r2SCAN with semicore states run on non-crystalline In–Ga–Zn oxide with [In]:[Ga]:[Zn] = 5:1:3, In atom (bonded to 5 O at 2.09 to 2.19 Å), quenched, defect-free, sample ID 3 (remark: such values missed their lab check, which had only other elements; a learned potential made the glass; the sign means little, as η is near 1) finished: ¹¹⁵In quadrupolar coupling constant C_Q = 255 MHz
LAK on r2SCAN geometries run on non-crystalline In–Ga–Zn oxide with [In]:[Ga]:[Zn] = 4:2:3, In atom (bonded to 6 O; 2.54 Å from the defect) at interstitial H (charge +1; as a hydroxyl; nearest metals Ga at 2.5 Å, In at 2.5 Å, In at 2.6 Å, Ga at 2.7 Å and In at 2.8 Å) (remark: such values missed their lab check, which had only other elements; a learned potential made the glass) finished: ¹¹⁵In quadrupolar coupling constant C_Q = -128 MHz
r2SCAN with semicore states run on amorphous In-Ga-Zn oxide (In:Ga:Zn = 10:1:1), In atom (bonded to 5 O at 2.04 to 2.33 Å), defect-free, quenched sample 4 (remark: such values missed their lab check, which had only other elements; a learned potential made the glass) finished: ¹¹⁵In quadrupolar coupling constant C_Q = 178 MHz
r2SCAN run on non-crystalline In–Ga–Zn oxide with [In]:[Ga]:[Zn] = 5:1:6, In atom (bonded to 6 O; to 5 O without the defect; 2.75 Å from the defect) at an O vacancy holding two H (charge +2; as one H on metal and a hydroxyl; the missing O was bonded to 1 In and 3 Zn; nearest metals Zn at 1.8 Å, In at 2.0 Å, Zn at 2.4 Å, Zn at 2.4 Å and In at 3.6 Å) (remark: such values missed their lab check, which had only other elements; a learned potential made the glass; includes a lasting rearrangement of the glass) finished: ¹¹⁵In quadrupolar coupling constant C_Q = 112 MHz, asymmetry η_Q of the quadrupole coupling tensor = 0.80
HSE06 on r2SCAN geometries run on amorphous In-Ga-Zn oxide (In:Ga:Zn = 2:2:1), In atom (bonded to 5 O; 2.77 Å from the defect) at interstitial H (charge -1; as a hydroxyl; nearest metals In at 2.6 Å, In at 2.8 Å, In at 2.9 Å, Ga at 3.0 Å and In at 3.1 Å) (remark: such values missed their lab check, which had only other elements; a learned potential made the glass; the structure isn't a minimum in HSE06; metals trap two of the electrons, and in HSE06 such forms are almost never as stable as charge +1; includes a lasting rearrangement of the glass) finished: ¹¹⁵In quadrupolar coupling constant C_Q = -357 MHz
HSE06 on r2SCAN geometries run on amorphous In-Zn-O with In:Zn = 5:1, In atom (bonded to 6 O; 2.16 Å from the defect) at an O vacancy holding one H (charge +1; as H on metal; the missing O was bonded to 4 In; nearest metals In at 2.2 Å, In at 2.3 Å, In at 2.5 Å, In at 2.7 Å and Zn at 2.9 Å) (remark: such values missed their lab check, which had only other elements; a learned potential made the glass) finished: ¹¹⁵In quadrupolar coupling constant C_Q = -331 MHz
r2SCAN run on non-crystalline In–Ga–Zn oxide with [In]:[Ga]:[Zn] = 3:1:2, In atom (bonded to 5 O and 1 H; to 6 O without the defect; 1.87 Å from the defect) at an O vacancy holding one H (charge -1; as H on metal; the missing O was bonded to 2 In and 2 Zn; nearest metals In at 1.3 Å, In at 1.7 Å, In at 2.8 Å, Zn at 3.8 Å and Ga at 3.8 Å) (remark: such values missed their lab check, which had only other elements; a learned potential made the glass; metals trap two of the electrons, and in HSE06 such forms are almost never as stable as charge +1) finished: ¹¹⁵In quadrupolar coupling constant C_Q = 114 MHz, asymmetry η_Q of the quadrupole coupling tensor = 0.35
LAK on r2SCAN geometries run on amorphous phase of InGaZnO4 (3 K/ps quench), In atom (bonded to 5 O; to 6 O without the defect; 2.14 Å from the defect) at an O vacancy (charge 0; the missing O was bonded to 3 In; nearest metals In at 1.9 Å, In at 2.0 Å, In at 2.1 Å, Zn at 2.9 Å and Ga at 3.4 Å) (remark: such values missed their lab check, which had only other elements; a learned potential made the glass) finished: ¹¹⁵In quadrupolar coupling constant C_Q = -201 MHz